Simulation summary

When the band of the N-C stretch of CH3 bonded to N (mixed with the N-C stretch of CH2 bonded to C and N; the higher in wavenumber of 2 such; one mode per cell) at the reacting site before the step (O)2Hf(NEtMe)2* + H2O → (O)2Hf(NEtMe)(OH)* + HNEtMe (earlier: Hf(NEtMe)4 binds at O-H and loses NEtMe as HNEtMe, then the grafted group loses NEtMe as HNEtMe to another O-H) on a-SiO2 with 4.1 surface OH sites per nm² (1.5 nm² surface cell) is calculated with r²SCAN+rVV10 (remark: one small patch, and a learned potential made the glass), the average bond length for the stretching mode is 1.449 Å, the Cartesian IFC between the bonded atoms in the bond direction is 20.4 eV/Å² and the band composition (share of the assigned motion) is 61 %.